Formula	Space group	Method	Result
Rh2PdTe4	C2/m	r2SCAN meta-GGA	C44 33.8 GPa; C55 33.0 GPa; C66 27.1 GPa; C15 -11.4 GPa; C25 -0.1 GPa; C35 -4.4 GPa
Y4PtS3	Cmmm	r2SCAN meta-GGA	incompressibility 85 GPa
RhFe4Mo	F-43m	r2SCAN meta-GGA	optical dielectric constant (real part, 633 nm) -2.6; Im(ε) at 633 nm 38
Ni8CoY3	R-3m	r2SCAN meta-GGA	Y 4d partial density of states at the Fermi level per eV per Y atom 0.42; Co 3d partial density of states at the Fermi level per eV per Co atom 1.02; Ni 3d partial density of states at the Fermi level per eV per Ni atom 0.92
PdBa6Sb2	P-62m	r2SCAN+rVV10	Ba 5d partial density of states at the Fermi level per eV per Ba atom 0.96; Pd 4d partial density of states at the Fermi level per eV per Pd atom 0.16; Sb 5s partial density of states at the Fermi level per eV per Sb atom 0.019; Sb 5p partial density of states at the Fermi level per eV per Sb atom 0.16
Tl2FeBr2F2	C2/m	r2SCAN+U+rVV10	atomic volume 23.3 Å3/atom
PdC10N2H10Cl6	P-1	HSE06 hybrid DFT	theoretical E_gap 3.43 eV
Bi2Sn4Ba	C2/m	r2SCAN+rVV10	plasma frequency ω_p 4.76 eV; RMS Fermi velocity 8.39 ×10⁵ m/s; figure of merit ρ_0λ 19.8 ×10⁻¹⁶ Ω m²; ω_p,min 4.56 eV; largest principal plasma frequency 5.01 eV; ρλ product along the best axis 17.6 ×10⁻¹⁶ Ω m²
Ca4AgAl3	Pmm2	r2SCAN meta-GGA	optical dielectric constant (real part, 633 nm) -8.3; Im(ε) at 633 nm 12
BiHf2P	R3m	r2SCAN meta-GGA	Hf 5d orbital occupancy per atom 3.2; occupied Hf 5d band centre relative to E_F -3.07 eV; Bi 6s orbital occupancy per atom 1.6; occupied Bi 6s band centre relative to E_F -11.50 eV; Bi 6p orbital occupancy per atom 3.6; occupied Bi 6p band centre relative to E_F -3.10 eV
InZn2Ba2	Cmmm	r2SCAN meta-GGA	ΔH_f -0.31 eV atom⁻¹
PaScCl6	C2/m	r2SCAN+rVV10	effective mass m_n* for electrons 2° away from [101] 0.30 mₑ; effective mass m_n* for electrons 2° away from [10−1] 9.6 mₑ